Simulation summary

B2GP-PLYP-D3(BJ)//ωB97X-D3(BJ) gives the gas-phase dissociative electron attachment e⁻ + Rh(O)H → RhH + O⁻ (remark: not checked against measurements) a thermochemical threshold energy at 0 K of 2.60 eV. B2GP-PLYP-D3(BJ)//ωB97X-D3(BJ) predicts that dissociative electron capture by gaseous RhBr3 to give RhBr2⁻ and atomic bromine (remark: not checked against measurements; a ground state's spin is unsure) has a thermochemical threshold energy at 0 K of -1.44 eV. ωB97M-V//ωB97X-D3(BJ) gives the NCO⁺ + Ti(NCO)3 + 2e⁻ fragmentation channel of gas-phase Ti(NCO)4 under electron impact (remark: not checked against measurements) a thermochemical threshold energy at 0 K of 15.56 eV. r2SCAN-D4//ωB97X-D3(BJ) predicts that the gas-phase dissociative ionization e⁻ + InMe(OMe)2 → InMe(OMe) + OCH3⁺ (rearranged) + 2 e⁻ (remark: not checked against measurements) has a thermochemical threshold energy at 0 K of 10.24 eV. ωB97M-V//ωB97X-D3(BJ) predicts that the gas-phase dissociative electron attachment e⁻ + GaH3(NMe3) → GaH3⁻ + NMe3 (remark: not checked against measurements) has a thermochemical threshold energy at 0 K of 0.81 eV. ωB97M-V//ωB97X-D3(BJ) predicts that the gas-phase dissociative electron attachment e⁻ + Al(SiMe3)Cl2 → AlCl2⁻ + SiMe3 (remark: not checked against measurements) has a thermochemical threshold energy at 0 K of 0.75 eV. PBE0-D3(BJ)//ωB97X-D3(BJ) predicts that dissociative electron attachment to gas-phase BH2(SiH3) yielding H⁻ and BH(SiH3) (remark: not checked against measurements) has a thermochemical threshold energy at 0 K of 3.56 eV. B2GP-PLYP-D3(BJ)//ωB97X-D3(BJ) predicts that dissociative electron capture by gaseous POCl to give PCl⁻ and atomic oxygen (remark: not checked against measurements) has a thermochemical threshold energy at 0 K of 5.36 eV.